DFT results

crystal & space group & system & theory & remark & result \\
\hline
monoclinic HfO$_{2}$ & P2$_{1}$/c & carbon–tantalum defect pair (C$_{\mathrm{O}}$–Ta$_{\mathrm{Hf}}$), charge +2, spin 1/2, on the O site with 3 Hf at a mean 2.08 Å, about C1 symmetry, nucleus: Hf with 7 O at 2.04 to 2.30 Å, 3.07 Å from the atom with the most spin & hybrid DFT (HSE06) & hardly checked against measurements for such a metal; the isotropic part lacks core polarization & ¹⁷⁷Hf Fermi contact hyperfine interaction 13.6 MHz; ¹⁷⁷Hf dipolar HFC A$_{dip}$ (A∥ = A$_{iso}$ + 2A_dip) 0.97 MHz \\
glassy GeSe$_{2}$ & - & reaction Ge-Se + NH3 → Ge-NH2 + H-Se of one molecule with one Ge-Se bond, single typical site: bond length 2.4 Å, Ge under attack with 4 Se neighbors, departing Se with 2 Ge neighbors and a bond angle of 101° & r2SCAN+rVV10 & a learned potential made the glass & zero-point shift in the energy of the molecular precursor state at the bond (free gas and empty glass as reference) 0.11 eV; ΔZPE of reaction (vs. free molecule + bare glass) -0.04 eV \\
InP & P6$_{3}$mc & wurtzite-type, sheared along [$\bar{1}$2$\bar{1}$0] on (10$\bar{1}$0) with the remaining stresses relaxed to zero & DFT (PBEsol) & - & τ$_{true}$ at shear strain γ = 1.4% 0.45 GPa; τ$_{true}$ at shear strain γ = 3.5% 1.11 GPa; τ$_{true}$ at shear strain γ = 7% 2.15 GPa; τ$_{true}$ at shear strain γ = 10.5% 3.10 GPa; τ$_{true}$ at shear strain γ = 14% 3.90 GPa; τ$_{true}$ at shear strain γ = 17.5% 4.51 GPa \\
CdTe & - & substitutional ruthenium on the cadmium site & hybrid DFT (HSE06) & spin-orbit coupling matters here, and is left out; less sure for a partly filled d or f shell; a charge may not be stable & ε(2+/1+) − E$_{v}$ 0.15 eV; E$_{c}$ − ε(2+/1+) 1.42 eV \\